Relaxed structures from a DFT study of these cases:
- TiCl4 adsorbed on a full inhibitor layer of acetylacetone (enol) (bound by Hacac + OH* → C5H7O2* + H2O; 2.0 per nm²) on amorphous TiO2 with 4.1 OH per nm²
- the reaction O-H* + TiCl4 → O-TiCl3* + HCl at a full inhibitor layer of acetylacetone (enol) (bound by Hacac + OH* → C5H7O2* + H2O; 2.0 per nm²) on amorphous TiO2 with 4.1 OH per nm²
- TiCl4 adsorbed on a full inhibitor layer of acetylacetone (enol) (bound by Hacac + OH* → C5H7O2* + H2O; 2.0 per nm²), less one molecule per cell, on amorphous TiO2 with 4.1 OH per nm²
- the reaction O-H* + TiCl4 → O-TiCl3* + HCl at a full inhibitor layer of acetylacetone (enol) (bound by Hacac + OH* → C5H7O2* + H2O; 2.0 per nm²), less one molecule per cell, on amorphous TiO2 with 4.1 OH per nm²
- the reaction [C5H7O2]* + TiCl4 → Cl* + [C5H7O2]TiCl3* at a full inhibitor layer of acetylacetone (enol) (bound by Hacac + OH* → C5H7O2* + H2O; 2.0 per nm²), less one molecule per cell, on amorphous TiO2 with 4.1 OH per nm²

They can include metastable forms and reference structures, such as a clean host or a free molecule. Learned potentials proposed many of the starting structures, and made any amorphous part.

A slab (C15Cl4H24O78Ti37), relaxed in r2SCAN+rVV10 with the first 47 atoms held:
158
Lattice="13 0 0 -6.5 11.2583 0 0 0 27.5" pbc="T T F"
O 7.145 3.862 6
O -3.152 5.491 6.403
O 4.19 3.112 6.476
O 3.922 0.177 6.751
Ti 8.773 4.061 6.781
O -2.293 8.465 6.923
O 9.6 2.466 7.042
Ti 5.65 3.967 7.069
Ti -2.344 6.75 7.476
Ti 3.905 1.723 7.724
O 5.365 5.664 7.66
Ti -2.189 10.043 7.885
O -0.652 6.258 7.987
Ti 9.406 1.253 8.396
O 8.118 4.448 8.43
O 4.618 8.38 8.356
O 4.009 11.092 8.418
O 5.609 2.754 8.466
O 7.615 0.843 8.588
O 2.293 1.978 8.579
O -0.467 9.516 8.633
O -3.709 9.711 8.83
Ti 5.281 6.845 9.042
O 4.681 0.531 9.054
O -3.212 6.684 9.059
O 7.301 7.459 9.077
O 1.489 4.777 9.332
O 6.505 10.214 9.357
Ti 4.756 9.804 9.48
Ti 6.247 1.338 9.596
Ti 8.244 5.801 9.605
Ti 0.101 5.889 9.558
Ti -5.105 9.102 9.731
O 9.809 2.031 9.945
O 3.756 6.204 9.909
Ti 1.299 1.832 10.098
Ti 0.307 9.35 10.187
O 2.165 9.78 10.227
O -0.526 1.768 10.281
O 6.402 5.481 10.282
O 0.693 7.411 10.531
Ti 2.87 4.807 10.566
O -1.097 5.112 10.661
O 4.293 3.589 10.766
O 5.373 8.192 10.752
O -0.17 11.157 10.923
O 1.778 0.325 10.963
O 6.801 2.553 11.11
Ti 10.977 1.432 11.207
O 8.888 5.038 11.155
O -1.404 9.002 11.232
O 1.81 3.085 11.336
O 4.405 10.733 11.267
Ti 5.819 4.221 11.407
O -4.409 8.869 11.46
Ti -2.457 4.971 11.826
Ti 2.669 10.139 11.96
O 10.69 3.083 12.146
O 1.953 5.512 12.098
O 8.838 0.763 12.155
O 4.689 5.585 12.279
Ti 1.524 7.304 12.287
O 3.13 8.115 12.282
Ti -2.812 8.641 12.311
Ti 5.071 7.506 12.367
O 0.937 9.343 12.402
O -2.481 6.807 12.484
Ti 2.111 0.032 12.741
Ti 7.53 1.847 12.728
Ti -0.718 10.428 12.662
O -2.685 10.653 12.762
O 6.825 7.018 12.992
O 11.816 1.198 13.161
Ti 1.838 3.368 13.202
O 6.193 3.853 13.343
O 5.49 8.963 13.481
O 6.423 0.663 13.557
O 2.137 1.616 13.552
O -5.66 10.391 13.741
O -2.14 4.825 13.758
Ti -1.495 3.041 13.889
O 0.575 6.899 13.912
O -1.159 9.059 13.864
O 3.442 10.336 13.863
Ti 5.29 10.785 13.937
O 0.242 3.633 13.967
H 0.265 5.984 14.006
O -3.822 8.215 14.039
O 8.359 2.709 14.149
Ti 4.69 4.967 14.07
Ti 7.291 8.366 14.051
O 3.183 4.018 14.246
Ti -2.938 6.502 14.356
O 4.34 6.757 14.408
O 8.487 5.587 14.686
Ti 7.376 4.262 14.947
H 7.555 0.403 14.991
O 1.476 8.97 15.183
Ti -0.297 8.248 15.295
O 10.744 2.627 15.46
O -1.634 6.956 15.457
O 8.316 0.44 15.606
O 5.803 5.066 15.584
Ti 2.85 9.9 15.646
O 5.037 11.05 15.721
O 6.751 7.937 15.827
Ti 9.074 2.144 16.014
Ti 4.954 7.111 16.106
O 4.039 8.59 16.25
O -0.808 9.815 16.373
O 7.926 3.428 16.507
H 5.482 10.642 16.502
Cl -4.094 9.883 16.732
H 2.597 3.469 16.871
O 3.575 6.019 16.979
O 0.22 7.484 17.108
H 4.545 0.604 17.327
Cl 9.131 6.562 17.401
H 1.567 4.652 17.648
Ti 7.654 8.275 17.622
C -0.931 10.022 17.63
O 2.534 10.258 17.595
O 9.595 1.618 17.75
C 2.496 4.093 17.766
C 3.652 5.036 17.788
H 6.195 0.751 17.934
O 6.033 6.699 17.929
C 5.267 0.174 18.02
C -0.207 7.781 18.267
Cl 5.973 9.779 18.279
H 2.46 3.449 18.642
C 4.752 4.827 18.617
C -0.761 9.025 18.587
C 5.884 5.643 18.668
H 2.942 8.077 18.74
C 2.901 10.2 18.798
H 4.899 0.243 19.042
C 9.916 1.351 18.964
H 7.778 4.819 18.97
H -0.708 5.886 19.036
H -1.569 2.785 19.292
H 4.734 3.969 19.274
H 0.964 6.353 19.335
C -0.063 6.722 19.317
C 9.796 0.091 19.519
C 2.873 8.87 19.484
C 6.986 5.258 19.587
H -1.021 9.237 19.614
C 10.476 2.499 19.741
H 9.813 3.362 19.651
Cl -4.665 8.442 19.818
H 1.919 8.774 20.011
H 7.417 6.128 20.079
H 3.678 8.784 20.213
H 6.651 4.523 20.314
H -0.351 7.076 20.305
H 3.612 11.218 20.544
H 10.632 2.252 20.789

A slab (C15Cl4H24O78Ti37), relaxed in r2SCAN+rVV10 with the first 47 atoms held:
158
Lattice="13 0 0 -6.5 11.2583 0 0 0 27.5" pbc="T T F"
O 7.145 3.862 6
O -3.152 5.491 6.403
O 4.19 3.112 6.476
O 3.922 0.177 6.751
Ti 8.773 4.061 6.781
O -2.293 8.465 6.923
O 9.6 2.466 7.042
Ti 5.65 3.967 7.069
Ti -2.344 6.75 7.476
Ti 3.905 1.723 7.724
O 5.365 5.664 7.66
Ti -2.189 10.043 7.885
O -0.652 6.258 7.987
Ti 9.406 1.253 8.396
O 8.118 4.448 8.43
O 4.618 8.38 8.356
O 4.009 11.092 8.418
O 5.609 2.754 8.466
O 7.615 0.843 8.588
O 2.293 1.978 8.579
O -0.467 9.516 8.633
O -3.709 9.711 8.83
Ti 5.281 6.845 9.042
O 4.681 0.531 9.054
O -3.212 6.684 9.059
O 7.301 7.459 9.077
O 1.489 4.777 9.332
O 6.505 10.214 9.357
Ti 4.756 9.804 9.48
Ti 6.247 1.338 9.596
Ti 8.244 5.801 9.605
Ti 0.101 5.889 9.558
Ti -5.105 9.102 9.731
O 9.809 2.031 9.945
O 3.756 6.204 9.909
Ti 1.299 1.832 10.098
Ti 0.307 9.35 10.187
O 2.165 9.78 10.227
O -0.526 1.768 10.281
O 6.402 5.481 10.282
O 0.693 7.411 10.531
Ti 2.87 4.807 10.566
O -1.097 5.112 10.661
O 4.293 3.589 10.766
O 5.373 8.192 10.752
O -0.17 11.157 10.923
O 1.778 0.325 10.963
Ti 10.987 1.424 11.194
O 6.778 2.557 11.16
O 8.902 5.037 11.157
O -1.399 8.983 11.206
O 1.801 3.081 11.348
O 4.387 10.74 11.255
Ti 5.8 4.249 11.443
O -4.379 8.789 11.438
Ti -2.451 4.955 11.835
Ti 2.674 10.119 11.946
O 1.916 5.528 12.087
O 8.815 0.746 12.202
O 10.674 3.057 12.156
O 4.614 5.573 12.285
Ti 1.501 7.304 12.307
O 3.106 8.145 12.289
Ti -2.785 8.59 12.313
Ti 5.059 7.491 12.355
O 0.935 9.357 12.405
O -2.441 6.759 12.514
Ti -0.719 10.424 12.64
Ti 2.18 0.083 12.728
O -2.655 10.637 12.732
Ti 7.526 1.85 12.768
O 6.777 6.939 12.969
O 11.925 1.2 13.081
Ti 1.83 3.377 13.225
O 5.535 9.035 13.306
O 6.2 3.958 13.393
O 6.371 0.675 13.547
O 2.193 1.645 13.596
O -5.531 10.357 13.655
O -2.193 4.757 13.805
O -1.179 8.988 13.79
Ti -1.511 2.989 13.879
O 3.52 10.432 13.949
Ti 5.461 10.799 13.869
O 0.217 3.607 13.992
O 0.57 6.921 13.953
O -3.799 8.16 14.047
Ti 7.306 8.338 13.962
Ti 4.635 5.096 14.129
H 0.301 5.995 14.065
O 8.299 2.696 14.249
O 3.147 4.094 14.242
Ti -2.934 6.463 14.404
O 4.31 6.881 14.374
H 7.303 0.423 15.017
Ti 7.301 4.32 14.995
O 8.546 5.577 14.962
O 1.377 9.042 15.224
Ti -0.38 8.307 15.313
O 10.661 2.329 15.351
O -1.668 6.935 15.542
O 8.073 0.403 15.627
O 5.805 5.19 15.613
O 6.614 8.071 15.602
Ti 2.778 10.022 15.561
O 5.745 10.982 15.637
H 6.132 10.181 16.03
Ti 9.011 2.018 16.052
Ti 4.95 7.347 16.11
O -1.182 9.915 16.135
O 3.956 8.833 16.317
O 7.621 3.243 16.541
O 3.433 6.087 16.667
H 3.421 0.285 16.9
H 4.972 1.111 16.991
O 9.926 0.315 17.055
H 1.941 4.075 17.157
O 0.053 7.87 17.242
C -1.432 10.286 17.338
H 0.906 5.488 17.353
C 4.36 0.335 17.458
O 9.702 2.989 17.705
C 1.739 4.937 17.798
C 2.941 5.824 17.805
C 10.741 0.332 18.044
O 5.408 7.206 18.009
H -1.325 4.668 18.137
Cl 8.239 5.685 18.203
H 5.398 9.798 18.175
C 10.798 2.776 18.372
C -0.328 8.363 18.353
H 4.176 0.613 18.492
Ti 7.654 3.516 18.534
C -1.077 9.537 18.455
C 11.305 1.511 18.559
Cl 7.53 1.173 18.672
H 3.744 9.63 18.708
C 4.596 10.308 18.714
Cl 5.469 3.751 18.788
H 1.465 4.607 18.798
C -1.57 3.986 18.957
C 3.491 6.287 19.01
C 4.749 6.877 19.058
H 12.121 1.396 19.258
H -1.326 9.914 19.435
H -0.674 3.739 19.522
H -0.248 6.598 19.531
H -2.289 4.504 19.594
C 0.101 7.632 19.585
H 1.192 7.6 19.619
H 4.924 10.498 19.733
H 3.03 5.987 19.941
H 6.283 6.381 20.408
C 5.455 7.095 20.355
H 5.898 8.091 20.377
H -0.28 8.098 20.491
Cl 8.425 3.562 20.67
H 4.8 6.951 21.211

A slab (C15Cl4H24O78Ti37), relaxed in r2SCAN+rVV10 with the first 47 atoms held:
158
Lattice="13 0 0 -6.5 11.2583 0 0 0 27.5" pbc="T T F"
O 7.145 3.862 6
O -3.152 5.491 6.403
O 4.19 3.112 6.476
O 3.922 0.177 6.751
Ti 8.773 4.061 6.781
O -2.293 8.465 6.923
O 9.6 2.466 7.042
Ti 5.65 3.967 7.069
Ti -2.344 6.75 7.476
Ti 3.905 1.723 7.724
O 5.365 5.664 7.66
Ti -2.189 10.043 7.885
O -0.652 6.258 7.987
Ti 9.406 1.253 8.396
O 8.118 4.448 8.43
O 4.618 8.38 8.356
O 4.009 11.092 8.418
O 5.609 2.754 8.466
O 7.615 0.843 8.588
O 2.293 1.978 8.579
O -0.467 9.516 8.633
O -3.709 9.711 8.83
Ti 5.281 6.845 9.042
O 4.681 0.531 9.054
O -3.212 6.684 9.059
O 7.301 7.459 9.077
O 1.489 4.777 9.332
O 6.505 10.214 9.357
Ti 4.756 9.804 9.48
Ti 6.247 1.338 9.596
Ti 8.244 5.801 9.605
Ti 0.101 5.889 9.558
Ti -5.105 9.102 9.731
O 9.809 2.031 9.945
O 3.756 6.204 9.909
Ti 1.299 1.832 10.098
Ti 0.307 9.35 10.187
O 2.165 9.78 10.227
O -0.526 1.768 10.281
O 6.402 5.481 10.282
O 0.693 7.411 10.531
Ti 2.87 4.807 10.566
O -1.097 5.112 10.661
O 4.293 3.589 10.766
O 5.373 8.192 10.752
O -0.17 11.157 10.923
O 1.778 0.325 10.963
O 6.804 2.555 11.106
Ti 10.977 1.436 11.209
O 8.887 5.043 11.158
O -1.394 9.002 11.249
O 1.81 3.085 11.335
O 4.407 10.733 11.276
Ti 5.822 4.22 11.406
O -4.41 8.864 11.456
Ti -2.455 4.975 11.825
Ti 2.666 10.144 11.962
O 10.695 3.09 12.142
O 1.956 5.51 12.103
O 8.838 0.768 12.153
O 4.696 5.583 12.283
Ti 1.524 7.302 12.285
O 3.13 8.112 12.28
Ti -2.82 8.644 12.309
Ti 5.07 7.504 12.366
O 0.937 9.342 12.409
O -2.467 6.814 12.481
Ti 2.112 0.036 12.74
Ti 7.534 1.858 12.73
Ti -0.711 10.427 12.668
O -2.682 10.645 12.766
O 6.826 7.025 12.995
O 11.809 1.205 13.163
Ti 1.85 3.373 13.201
O 6.213 3.853 13.34
O 5.481 8.962 13.48
O 6.429 0.672 13.555
O 2.143 1.618 13.551
O -5.676 10.399 13.718
O -2.135 4.829 13.758
Ti -1.484 3.051 13.888
O 0.566 6.901 13.906
O -1.139 9.09 13.919
O 3.427 10.325 13.86
Ti 5.266 10.783 13.92
O 0.253 3.643 13.966
H 0.317 5.971 14.029
O -3.823 8.22 14.025
Ti 7.287 8.379 14.048
O 8.38 2.713 14.146
Ti 4.708 4.971 14.075
O 3.203 4.016 14.237
Ti -2.936 6.506 14.351
O 4.351 6.754 14.417
O 8.499 5.605 14.696
Ti 7.398 4.265 14.948
H 7.582 0.418 14.987
O 1.439 9.027 15.218
Ti -0.305 8.215 15.316
O 10.767 2.641 15.466
O -1.67 6.957 15.496
O 8.335 0.453 15.611
O 5.832 5.064 15.587
Ti 2.847 9.908 15.665
O 4.991 11.037 15.708
O 6.738 7.974 15.825
Ti 9.099 2.152 16.017
Ti 4.963 7.117 16.119
O 4.004 8.56 16.278
O 7.95 3.434 16.503
H 5.466 10.684 16.499
Cl -4.127 9.951 16.57
O -0.832 9.511 16.662
H 3.307 3.115 16.913
O 0.449 7.16 16.931
O 3.673 5.912 16.983
H 1.937 4.148 17.274
Cl 9.025 6.591 17.452
Ti 7.663 8.396 17.599
O 2.557 10.273 17.617
C 2.892 3.8 17.662
O 9.61 1.631 17.757
C 3.843 4.942 17.794
C -0.88 9.491 17.946
O 6.004 6.863 17.991
C 0.124 7.26 18.148
H 5.835 0.307 18.257
Cl 5.988 9.893 18.279
H -2.335 11 18.262
H 2.766 3.249 18.592
H 0.109 5.199 18.636
C -1.324 10.759 18.594
C 4.864 4.931 18.744
C -0.523 8.381 18.698
C 5.857 5.905 18.85
H 3.211 8.124 18.757
C 2.924 10.224 18.82
C 9.842 1.393 18.996
H 1.607 6.027 19.042
C 0.519 6.125 19.044
H 11.209 2.959 19.392
H 4.882 4.123 19.461
C 2.968 8.889 19.495
C 9.744 0.13 19.553
H 7.821 5.792 19.64
H 9.531 3.374 19.685
Cl -4.477 8.737 19.709
H -1.304 10.691 19.679
C 10.27 2.577 19.801
H -0.696 8.408 19.764
H 1.971 8.672 19.892
C 6.794 5.856 20.004
H 0.169 6.261 20.065
H 3.686 8.876 20.313
H 10.016 0.016 20.593
H 6.732 6.79 20.565
H 6.572 5.015 20.657
H 10.404 2.336 20.853

A slab (C15Cl3H23O78Ti37), relaxed in r2SCAN+rVV10 with the first 47 atoms held:
156
Lattice="13 0 0 -6.5 11.2583 0 0 0 27.5" pbc="T T F"
O 7.145 3.862 6
O -3.152 5.491 6.403
O 4.19 3.112 6.476
O 3.922 0.177 6.751
Ti 8.773 4.061 6.781
O -2.293 8.465 6.923
O 9.6 2.466 7.042
Ti 5.65 3.967 7.069
Ti -2.344 6.75 7.476
Ti 3.905 1.723 7.724
O 5.365 5.664 7.66
Ti -2.189 10.043 7.885
O -0.652 6.258 7.987
Ti 9.406 1.253 8.396
O 8.118 4.448 8.43
O 4.618 8.38 8.356
O 4.009 11.092 8.418
O 5.609 2.754 8.466
O 7.615 0.843 8.588
O 2.293 1.978 8.579
O -0.467 9.516 8.633
O -3.709 9.711 8.83
Ti 5.281 6.845 9.042
O 4.681 0.531 9.054
O -3.212 6.684 9.059
O 7.301 7.459 9.077
O 1.489 4.777 9.332
O 6.505 10.214 9.357
Ti 4.756 9.804 9.48
Ti 6.247 1.338 9.596
Ti 8.244 5.801 9.605
Ti 0.101 5.889 9.558
Ti -5.105 9.102 9.731
O 9.809 2.031 9.945
O 3.756 6.204 9.909
Ti 1.299 1.832 10.098
Ti 0.307 9.35 10.187
O 2.165 9.78 10.227
O -0.526 1.768 10.281
O 6.402 5.481 10.282
O 0.693 7.411 10.531
Ti 2.87 4.807 10.566
O -1.097 5.112 10.661
O 4.293 3.589 10.766
O 5.373 8.192 10.752
O -0.17 11.157 10.923
O 1.778 0.325 10.963
O 6.809 2.549 11.106
Ti 10.977 1.445 11.221
O 8.879 5.056 11.167
O 1.815 3.08 11.342
O -1.403 9.014 11.253
O 4.393 10.741 11.266
Ti 5.832 4.211 11.391
O -4.412 8.869 11.47
Ti -2.46 4.993 11.829
Ti 2.657 10.179 11.964
O 10.705 3.11 12.127
O 1.954 5.512 12.098
O 8.84 0.803 12.165
O 3.127 8.093 12.249
O 4.701 5.569 12.279
Ti 1.523 7.303 12.283
Ti -2.811 8.656 12.327
Ti 5.036 7.506 12.355
O 0.933 9.344 12.407
O -2.457 6.828 12.493
Ti 2.092 0.013 12.736
Ti -0.704 10.44 12.668
Ti 7.537 1.895 12.752
O -2.685 10.658 12.784
O 6.834 6.993 12.962
O 11.745 1.224 13.207
Ti 1.817 3.342 13.2
O 6.255 3.854 13.325
O 5.446 8.895 13.527
O 6.444 0.692 13.556
O 2.051 1.592 13.572
O -5.691 10.353 13.674
O -2.224 4.819 13.764
O 3.353 10.249 13.83
Ti -1.502 3.037 13.889
O 0.221 3.679 13.949
O 0.61 6.918 13.941
O -1.127 9.092 13.909
Ti 4.703 4.909 14.038
Ti 7.281 8.361 13.973
Ti 5.207 10.764 13.994
H 0.356 5.991 14.075
O -3.83 8.233 14.057
O 8.412 2.766 14.167
O 3.217 3.937 14.214
Ti -2.912 6.512 14.376
O 4.252 6.684 14.417
H 7.627 0.394 15.02
Ti 7.428 4.307 14.978
O 8.519 5.69 14.953
Ti -0.24 8.271 15.31
O 1.461 9.063 15.295
O 10.785 2.678 15.506
O -1.653 6.972 15.491
O 8.384 0.466 15.634
O 5.805 5.04 15.562
Ti 2.955 9.946 15.695
O 4.857 10.903 15.668
O 6.692 7.91 15.8
Ti 9.111 2.184 16.021
Ti 4.859 7.013 16.093
O 3.994 8.483 16.381
O 7.932 3.446 16.53
O -0.896 9.625 16.566
Cl -4.549 10.165 16.78
H 2.947 3.156 16.865
O 3.588 5.829 17.009
O 0.376 7.293 17.023
Ti 7.498 8.269 17.422
H 1.753 4.214 17.588
C 2.736 3.773 17.747
O 2.642 10.301 17.67
H 4.36 0.186 17.814
O 9.686 1.676 17.752
C 3.773 4.843 17.794
O 6.058 6.634 17.838
Cl -3.718 7.067 17.84
C -0.851 9.753 17.839
H -0.886 2.651 18.069
H 6.054 0.535 18.164
C 0.16 7.553 18.239
C -1.265 11.092 18.359
C 10.574 1.335 18.614
H 2.747 3.136 18.63
C 4.883 4.744 18.639
C 5.949 5.638 18.663
C -0.42 8.748 18.697
C 3.311 10.257 18.74
H 3.458 8.152 18.884
C 11.561 2.394 18.978
H 0.017 5.589 19.019
H 7.899 4.986 19.103
H 1.637 6.274 19.079
C 10.597 0.078 19.192
C 0.579 6.502 19.226
H 11.036 3.297 19.297
H 4.927 3.907 19.32
Cl 6.707 9.074 19.366
H -1.467 11.073 19.429
C 3.23 8.996 19.54
C 7.051 5.42 19.64
H -0.746 2.066 19.75
H -0.504 8.909 19.762
H 2.194 8.877 19.867
H 4.781 11.163 20.009
H 7.382 6.366 20.066
H 0.408 6.805 20.257
H 6.745 4.735 20.427
H 3.893 8.997 20.401

A slab (C10Cl4H18O77Ti37), relaxed in r2SCAN+rVV10 with the first 47 atoms held:
146
Lattice="13 0 0 -6.5 11.2583 0 0 0 27.5" pbc="T T F"
O 7.145 3.862 6
O -3.152 5.491 6.403
O 4.19 3.112 6.476
O 3.922 0.177 6.751
Ti 8.773 4.061 6.781
O -2.293 8.465 6.923
O 9.6 2.466 7.042
Ti 5.65 3.967 7.069
Ti -2.344 6.75 7.476
Ti 3.905 1.723 7.724
O 5.365 5.664 7.66
Ti -2.189 10.043 7.885
O -0.652 6.258 7.987
Ti 9.406 1.253 8.396
O 8.118 4.448 8.43
O 4.618 8.38 8.356
O 4.009 11.092 8.418
O 5.609 2.754 8.466
O 7.615 0.843 8.588
O 2.293 1.978 8.579
O -0.467 9.516 8.633
O -3.709 9.711 8.83
Ti 5.281 6.845 9.042
O 4.681 0.531 9.054
O -3.212 6.684 9.059
O 7.301 7.459 9.077
O 1.489 4.777 9.332
O 6.505 10.214 9.357
Ti 4.756 9.804 9.48
Ti 6.247 1.338 9.596
Ti 8.244 5.801 9.605
Ti 0.101 5.889 9.558
Ti -5.105 9.102 9.731
O 9.809 2.031 9.945
O 3.756 6.204 9.909
Ti 1.299 1.832 10.098
Ti 0.307 9.35 10.187
O 2.165 9.78 10.227
O -0.526 1.768 10.281
O 6.402 5.481 10.282
O 0.693 7.411 10.531
Ti 2.87 4.807 10.566
O -1.097 5.112 10.661
O 4.293 3.589 10.766
O 5.373 8.192 10.752
O -0.17 11.157 10.923
O 1.778 0.325 10.963
O 6.777 2.56 11.072
O 8.895 5.019 11.148
Ti 10.992 1.429 11.195
O -1.396 8.965 11.206
O 1.806 3.102 11.318
O 4.411 10.707 11.347
Ti 5.816 4.246 11.434
O -4.343 8.727 11.389
Ti -2.467 4.946 11.832
Ti 2.618 10.141 11.955
O 8.747 0.737 12.117
O 10.702 3.062 12.13
O 1.949 5.505 12.11
Ti 1.469 7.293 12.318
Ti 5.052 7.451 12.333
Ti -2.783 8.554 12.31
O 4.72 5.541 12.425
O 3.088 8.085 12.37
O 0.909 9.336 12.399
O -2.459 6.729 12.545
Ti -0.779 10.416 12.625
O -2.697 10.651 12.65
Ti 2.133 0.094 12.737
Ti 7.447 1.853 12.698
O 6.837 7.064 12.89
O 11.882 1.208 13.073
Ti 1.837 3.474 13.187
O -5.792 10.283 13.237
O 6.414 3.841 13.29
O 6.276 0.722 13.485
O 2.068 1.707 13.496
O 5.305 8.887 13.501
Ti 5.303 10.737 13.712
O -2.371 4.693 13.83
O -1.274 9.022 13.799
Ti -1.489 3.01 13.879
O 0.196 3.739 13.903
O 0.471 6.872 13.908
Ti 7.279 8.438 13.907
H 0.223 5.938 14.014
O -3.879 8.153 14.011
O 3.396 10.527 13.962
O 8.438 2.523 14.182
O 3.22 4.073 14.231
Ti 4.859 4.817 14.251
Ti -3.086 6.413 14.414
O 4.869 6.567 14.809
H 7.113 0.418 14.995
O 8.35 5.613 15.041
Ti 7.528 4.025 15.106
O 1.184 9.051 15.146
Ti -0.478 8.231 15.309
O 10.898 2.274 15.414
O -1.828 6.89 15.521
O 5.801 10.995 15.515
O 7.841 0.373 15.644
Ti 2.613 9.998 15.564
Cl -4.07 10.808 15.583
O 5.841 4.178 15.696
O 6.717 8.532 15.738
H 12.172 0.661 15.801
Ti 9.152 1.79 15.852
O 3.712 8.701 16.169
Ti 5.036 7.481 16.374
O -1.157 9.711 16.366
O 8.347 3.161 16.597
O 9.771 0.174 16.882
H 5.246 0.979 16.915
Ti 7.232 9.987 16.912
O 0.215 7.571 17.095
H 10.628 0.026 17.308
H 2.93 3.571 17.293
O 3.851 6.207 17.272
C -0.703 10.25 17.438
O 6.411 6.525 17.452
C 5.216 0.321 17.786
H 4.16 0.18 18.038
Cl 0.485 0.763 17.976
C 2.866 4.256 18.147
H 1.922 4.791 18.056
C 4.019 5.197 18.054
C 0.582 8.27 18.092
Cl -4.257 8.977 18.206
H 8.431 5.133 18.297
Cl 5.455 9.204 18.344
C 0.227 9.619 18.259
C 6.38 5.651 18.379
H 5.733 0.784 18.624
C 5.213 4.961 18.722
H 2.383 7.359 18.694
H 2.891 3.66 19.057
C 7.68 5.374 19.051
C 1.409 7.587 19.132
H 0.561 10.132 19.149
H 5.268 4.15 19.433
H 0.941 6.641 19.406
H 8.01 6.29 19.548
H 7.608 4.563 19.773
H 1.55 8.204 20.016

A slab (C10Cl4H18O77Ti37), relaxed in r2SCAN+rVV10 with the first 47 atoms held:
146
Lattice="13 0 0 -6.5 11.2583 0 0 0 27.5" pbc="T T F"
O 7.145 3.862 6
O -3.152 5.491 6.403
O 4.19 3.112 6.476
O 3.922 0.177 6.751
Ti 8.773 4.061 6.781
O -2.293 8.465 6.923
O 9.6 2.466 7.042
Ti 5.65 3.967 7.069
Ti -2.344 6.75 7.476
Ti 3.905 1.723 7.724
O 5.365 5.664 7.66
Ti -2.189 10.043 7.885
O -0.652 6.258 7.987
Ti 9.406 1.253 8.396
O 8.118 4.448 8.43
O 4.618 8.38 8.356
O 4.009 11.092 8.418
O 5.609 2.754 8.466
O 7.615 0.843 8.588
O 2.293 1.978 8.579
O -0.467 9.516 8.633
O -3.709 9.711 8.83
Ti 5.281 6.845 9.042
O 4.681 0.531 9.054
O -3.212 6.684 9.059
O 7.301 7.459 9.077
O 1.489 4.777 9.332
O 6.505 10.214 9.357
Ti 4.756 9.804 9.48
Ti 6.247 1.338 9.596
Ti 8.244 5.801 9.605
Ti 0.101 5.889 9.558
Ti -5.105 9.102 9.731
O 9.809 2.031 9.945
O 3.756 6.204 9.909
Ti 1.299 1.832 10.098
Ti 0.307 9.35 10.187
O 2.165 9.78 10.227
O -0.526 1.768 10.281
O 6.402 5.481 10.282
O 0.693 7.411 10.531
Ti 2.87 4.807 10.566
O -1.097 5.112 10.661
O 4.293 3.589 10.766
O 5.373 8.192 10.752
O -0.17 11.157 10.923
O 1.778 0.325 10.963
O 6.777 2.555 11.111
Ti 10.988 1.429 11.196
O 8.889 5.021 11.151
O -1.397 8.992 11.24
O 1.805 3.086 11.342
O 4.384 10.736 11.27
Ti 5.806 4.256 11.443
O -4.398 8.801 11.44
Ti -2.462 4.955 11.822
Ti 2.678 10.101 11.942
O 10.697 3.061 12.149
O 1.946 5.523 12.097
O 8.792 0.709 12.18
O 4.661 5.581 12.311
Ti 1.504 7.301 12.304
O 3.113 8.144 12.339
Ti -2.823 8.599 12.319
Ti 5.087 7.5 12.371
O 0.933 9.338 12.404
O -2.479 6.773 12.488
Ti -0.735 10.391 12.65
Ti 2.163 0.099 12.739
Ti 7.475 1.802 12.695
O -2.681 10.627 12.75
O 6.806 7.003 12.956
O 11.915 1.204 13.099
Ti 1.873 3.411 13.211
O 5.504 9.069 13.337
O 6.283 3.934 13.355
O 6.314 0.687 13.521
O 2.192 1.671 13.589
O -5.549 10.393 13.692
O -2.213 4.773 13.772
Ti -1.457 3.034 13.875
O 0.522 6.865 13.902
O -1.162 9.032 13.873
Ti 5.417 10.825 13.915
O 0.26 3.689 13.962
H 0.31 5.924 14.017
O -3.799 8.199 14.048
Ti 7.301 8.39 13.993
O 8.358 2.625 14.149
O 3.509 10.519 14.086
O 3.219 4.092 14.228
Ti 4.739 5.046 14.156
Ti -2.974 6.464 14.379
O 4.45 6.841 14.443
Ti 7.409 4.231 15.033
O 8.497 5.627 14.964
H 7.148 0.391 15.117
O 1.352 9.003 15.207
Ti -0.36 8.189 15.317
O 10.774 2.487 15.397
O -1.73 6.894 15.534
O 6.628 8.098 15.621
O 7.939 0.405 15.691
O 5.851 4.904 15.665
Ti 2.686 10.027 15.673
O 5.778 11.165 15.686
Ti 9.047 1.984 15.82
Ti 4.944 7.422 16.166
H 6.193 10.456 16.201
O 3.985 8.9 16.378
H 11.008 0.393 16.542
O 8.088 3.278 16.528
O -1.182 9.484 16.513
O 3.514 6.071 16.701
H 2.677 3.424 16.761
O 10.055 0.406 16.864
H 1.475 4.664 17.076
O 0.302 7.337 17.056
C 2.362 4.181 17.486
H -3.447 10.401 17.509
C 3.467 5.18 17.608
C -1.63 9.338 17.711
O 5.671 6.946 17.917
H 4.409 0.119 18.046
C -0.241 7.381 18.201
C -2.572 10.403 18.163
Cl 1.774 9.986 18.306
H 2.139 3.689 18.431
C -1.253 8.296 18.543
C 4.408 5.097 18.642
C 5.463 5.994 18.752
Cl 5.614 10.696 18.849
Ti 10.001 0.088 18.921
H -0.035 5.411 18.951
Cl 9.73 2.281 19.121
C 0.274 6.422 19.227
H 1.365 6.443 19.222
H -2.887 10.268 19.195
H 4.305 4.318 19.384
H 7.406 5.56 19.444
H -1.652 8.269 19.547
C 6.454 5.896 19.864
H -0.097 6.647 20.224
H 6.62 6.884 20.294
H 6.141 5.197 20.636
Cl 3.163 10.87 21.069
